First-principles data

Task: estimate the PW6B95-D3(BJ)//ωB97X-D3(BJ) result for the gas-phase protolysis Ni(CH2CHCH2)Cp + (CH3)2NNH2 → Ni(CH3N(CH3)NH)Cp + CH3CHCH2 (remark: the same calculation in ωB97M-V missed its lab check on transition metals' reaction enthalpies).
Answer: reaction enthalpy at 298 K 11.2 kJ/mol

Task: estimate the PW6B95-D3(BJ)//ωB97X-D3(BJ) result for the gas-phase conversion of Hf(OH)₂F₂ to Hf(OH)₃F via protonolysis by H₂O with release of HF (remark: the same calculation in ωB97M-V missed its lab check on transition metals' reaction enthalpies).
Answer: reaction enthalpy at 298 K 50.6 kJ/mol

Q: What does r2SCAN-D4//ωB97X-D3(BJ) give for Ta(CH₃)₃Cl₂ + GeH₃ → Ta(CH₃)₃Cl + GeH₃Cl (abstraction, gas phase) (remark: the same calculation in ωB97M-V missed its lab check on transition metals' reaction enthalpies; strong spin-orbit coupling is left out)?
A: The reaction enthalpy at 298 K is 29.2 kJ/mol.

Task: estimate the PBE0-D3(BJ)//ωB97X-D3(BJ) result for the gas-phase ligand exchange Cu(iPr-amd) + Al(C2H5)3 → Cu(C2H5) + Al(iPr-amd)(C2H5)2 (iPr-amd: N,N'-diisopropylacetamidinate) (remark: not checked against measurements).
Answer: reaction enthalpy at 298 K -136.7 kJ/mol

Q: What does ωB97M-V//ωB97X-D3(BJ) give for the vapor-phase ligand metathesis of MoOCl₃ with Zn(C₂H₅)₂ giving MoO(C₂H₅)Cl₂ and Zn(C₂H₅)Cl (remark: not checked against measurements)?
A: The reaction enthalpy at 298 K is -88.0 kJ/mol, the Gibbs energy of reaction at 100 °C and 1 bar is -84.8 kJ/mol, the Gibbs energy of reaction at 200 °C and 1 bar is -84.3 kJ/mol, the Gibbs energy of reaction at 300 °C and 1 bar is -84.0 kJ/mol and the Gibbs energy of reaction at 400 °C and 1 bar is -83.7 kJ/mol.

Task: estimate the PW6B95-D3(BJ)//ωB97X-D3(BJ) result for the gas-phase conversion of AlH(CH₃)(OH) to AlH(OH)₂ via protonolysis by H₂O with release of CH₄.
Answer: reaction enthalpy at 298 K -141.1 kJ/mol

Q: What does CCSD(T)//ωB97X-D3(BJ) give for the gas-phase abstraction pathway from IrH(CO)₄ + Cl to Ir(CO)₄ + HCl (remark: the same calculation in ωB97M-V missed its lab check on transition metals' reaction enthalpies; strong spin-orbit coupling is left out)?
A: The reaction enthalpy at 298 K is -115.8 kJ/mol.

Task: estimate the PW6B95-D3(BJ)//ωB97X-D3(BJ) result for the gas-phase ligand exchange AlH(C2H5)2 + SiH4 → AlH2(C2H5) + SiH3CH2CH3 (remark: not checked against measurements).
Answer: reaction enthalpy at 298 K -2.5 kJ/mol

Task: estimate the ωB97M-V//ωB97X-D3(BJ) result for the gas-phase oxidative addition CuCp + SiH2Cl2 → Cu(SiH2Cl)CpCl (remark: this method missed its lab check on transition metals' reaction enthalpies; a species has a lower, rearranged form; the bond is only partly broken in the product).
Answer: reaction enthalpy at 298 K -29.9 kJ/mol, Gibbs energy of reaction at 100 °C and 1 bar 28.5 kJ/mol, Gibbs energy of reaction at 200 °C and 1 bar 45.3 kJ/mol, Gibbs energy of reaction at 300 °C and 1 bar 62.0 kJ/mol and Gibbs energy of reaction at 400 °C and 1 bar 78.7 kJ/mol

Q: What does r2SCAN-D4//ωB97X-D3(BJ) give for the gas-phase oxidative addition Ru(C2H5)Cp(CO) + PH3 → RuH(C2H5)(PH2)Cp(CO) (remark: the same calculation in ωB97M-V missed its lab check on transition metals' reaction enthalpies)?
A: The reaction enthalpy at 298 K is -46.9 kJ/mol.

Task: estimate the PBE0-D3(BJ)//ωB97X-D3(BJ) result for the gas-phase conversion of ZrF₄ to Zr(SiHCl₂)F₃ via silylation by SiH₂Cl₂ with release of HF (remark: not checked against measurements; an atom bridges the metal and another atom in the product).
Answer: reaction enthalpy at 298 K 206.2 kJ/mol

Q: What does PBE0-D3(BJ)//ωB97X-D3(BJ) give for the gas-phase conversion of WO(NH₂)₂Cl₂ to WO(NH₂)₃Cl via protonolysis by NH₃ with release of HCl (remark: the same calculation in ωB97M-V missed its lab check on transition metals' reaction enthalpies)?
A: The reaction enthalpy at 298 K is 32.3 kJ/mol.

Task: estimate the r2SCAN-D4//ωB97X-D3(BJ) result for the gas-phase oxidative-addition pathway from Pt(CH₃)₂(CO)₂ + H₂O to PtH(CH₃)₂(OH)(CO)₂ (remark: the same calculation in ωB97M-V missed its lab check on transition metals' reaction enthalpies; the path may end in a higher isomer of the product).
Answer: reaction enthalpy at 298 K 123.9 kJ/mol

Task: estimate the r2SCAN-D4//ωB97X-D3(BJ) result for the reaction of gaseous PtH(CH₃)(cod) with AlH₃ to give PtH₂(cod) and AlH₂(CH₃) (cod: 1,5-cyclooctadiene) (remark: not checked against measurements).
Answer: reaction enthalpy at 298 K -46.1 kJ/mol

Q: What does PBE0-D3(BJ)//ωB97X-D3(BJ) give for the gas-phase ligand exchange TaH3Cp2 + Al(CH3)3 → TaH3(CH3)Cp + Al(CH3)2Cp (remark: not checked against measurements)?
A: The reaction enthalpy at 298 K is 193.9 kJ/mol.

Q: What does r2SCAN-D4//ωB97X-D3(BJ) give for the vapor-phase ligand metathesis of SiBr₄ with SiH(CH₃)₃ giving SiHBr₃ and SiBr(CH₃)₃ (remark: not checked against measurements)?
A: The reaction enthalpy at 298 K is -31.7 kJ/mol.

Task: estimate the PW6B95-D3(BJ)//ωB97X-D3(BJ) result for the gas-phase conversion of TaBr₅ to Ta(CH₃S)Br₄ via protonolysis by CH₃SH with release of HBr (remark: the same calculation in ωB97M-V missed its lab check on transition metals' reaction enthalpies).
Answer: reaction enthalpy at 298 K 15.8 kJ/mol

Task: estimate the PW6B95-D3(BJ)//ωB97X-D3(BJ) result for the vapor-phase ligand metathesis of MoOF₄ with Zn(C₂H₅)₂ giving MoO(C₂H₅)F₃ and Zn(C₂H₅)F (remark: not checked against measurements).
Answer: reaction enthalpy at 298 K -16.5 kJ/mol

Task: estimate the PBE0-D3(BJ)//ωB97X-D3(BJ) result for the gas-phase abstraction SiCl(CH3)3 + SiCl3 → Si(CH3)3 + SiCl4.
Answer: reaction enthalpy at 298 K 37.7 kJ/mol

Q: What does CCSD(T)//ωB97X-D3(BJ) give for the vapor-phase ligand metathesis of TaHF₄ with AlH₃ giving TaH₂F₃ and AlH₂F (remark: not checked against measurements)?
A: The reaction enthalpy at 298 K is -3.3 kJ/mol.

Task: estimate the PBE0-D3(BJ)//ωB97X-D3(BJ) result for the gas-phase reaction of Cu(acac)2 with SiH₂Cl₂ to form Cu(SiHCl₂)(acac) and acetylacetone (Hacac) (Hacac: acetylacetone (enol), acac: acetylacetonate) (remark: not checked against measurements).
Answer: reaction enthalpy at 298 K 98.2 kJ/mol

Task: estimate the PW6B95-D3(BJ)//ωB97X-D3(BJ) result for the gas-phase ligand exchange RhH2F4 + BH3 → RhH3F3 + BH2F (remark: not checked against measurements; a species has a lower, rearranged form; a species is a high-lying quartet, not what would really form).
Answer: reaction enthalpy at 298 K -280.6 kJ/mol

Task: estimate the PW6B95-D3(BJ)//ωB97X-D3(BJ) result for the homogeneous gas reaction MoO₂Br₂ + H₂S → MoO(OH)(SH)Br₂ (addition route) (remark: not checked against measurements).
Answer: reaction enthalpy at 298 K 17.6 kJ/mol

Q: What does ωB97M-V//ωB97X-D3(BJ) give for the vapor-phase reaction of the amidinate Ir(Me-amd)(CO)₂ with CH₄ yielding IrH(Me-amd)(CH₃)(CO)₂ (Me-amd: N,N'-dimethylacetamidinate) (remark: this method missed its lab check on transition metals' reaction enthalpies)?
A: The reaction enthalpy at 298 K is 36.4 kJ/mol, the Gibbs energy of reaction at 100 °C and 1 bar is 89.4 kJ/mol, the Gibbs energy of reaction at 200 °C and 1 bar is 103.5 kJ/mol, the Gibbs energy of reaction at 300 °C and 1 bar is 117.5 kJ/mol and the Gibbs energy of reaction at 400 °C and 1 bar is 131.2 kJ/mol.

Task: estimate the PW6B95-D3(BJ)//ωB97X-D3(BJ) result for the gas-phase protolysis Nb((CH3)3CN)(N(CH3)2)3 + (CH3)2NNH2 → Nb(CH3N(CH3)NH)((CH3)3CN)(N(CH3)2)2 + HN(CH3)2 (remark: the same calculation in ωB97M-V missed its lab check on transition metals' reaction enthalpies).
Answer: reaction enthalpy at 298 K -36.0 kJ/mol

Q: What does PBE0-D3(BJ)//ωB97X-D3(BJ) give for the gas-phase conversion of SiI(OCH₃)₃ to SiI₂(OCH₃)₂ via protonolysis by HI with release of CH₃OH?
A: The reaction enthalpy at 298 K is 31.6 kJ/mol.

Q: What does r2SCAN-D4//ωB97X-D3(BJ) give for the gas-phase conversion of InF₃ to In(SiCl₃)F₂ via silylation by SiHCl₃ with release of HF (remark: not checked against measurements)?
A: The reaction enthalpy at 298 K is 0.3 kJ/mol.

Task: estimate the r2SCAN-D4//ωB97X-D3(BJ) result for the gas-phase oxidative-addition pathway from Co(CH₂CHCH₂)(CO)₂ + HI to CoH(CH₂CHCH₂)I(CO)₂ (remark: the same calculation in ωB97M-V missed its lab check on transition metals' reaction enthalpies; a species has a lower, rearranged form; the path may end in a higher isomer of the product).
Answer: reaction enthalpy at 298 K -73.6 kJ/mol

Q: What does PW6B95-D3(BJ)//ωB97X-D3(BJ) give for the gas-phase protolysis Sc(Me-amd)3 + H2O2 → Sc(Me-amd)2(OOH) + HMe-amd (HMe-amd: N,N'-dimethylacetamidine, Me-amd: N,N'-dimethylacetamidinate) (remark: the same calculation in ωB97M-V missed its lab check on transition metals' reaction enthalpies)?
A: The reaction enthalpy at 298 K is -17.1 kJ/mol.

Q: What does ωB97M-V//ωB97X-D3(BJ) give for the gas-phase protolysis BBr2Cl + HCl → BBrCl2 + HBr?
A: The reaction enthalpy at 298 K is -12.3 kJ/mol, the Gibbs energy of reaction at 100 °C and 1 bar is -12.4 kJ/mol, the Gibbs energy of reaction at 200 °C and 1 bar is -12.5 kJ/mol, the Gibbs energy of reaction at 300 °C and 1 bar is -12.5 kJ/mol and the Gibbs energy of reaction at 400 °C and 1 bar is -12.5 kJ/mol.

Task: estimate the CCSD(T)//ωB97X-D3(BJ) result for the gas-phase oxidative-addition pathway from CoCl₂ + CH₄ to CoH(CH₃)Cl₂ (remark: the same calculation in ωB97M-V missed its lab check on transition metals' reaction enthalpies; spin-contaminated; a species has a lower, rearranged form).
Answer: reaction enthalpy at 298 K 169.2 kJ/mol

Q: What does PW6B95-D3(BJ)//ωB97X-D3(BJ) give for the gas-phase oxidative-addition pathway from RhCl(PF₃) + H₂S to RhH(SH)Cl(PF₃) (remark: the same calculation in ωB97M-V missed its lab check on transition metals' reaction enthalpies)?
A: The reaction enthalpy at 298 K is -106.3 kJ/mol.